First-principles data

interface between Cu and Si(111) / r2SCAN / interface energy: 0.695 J/m²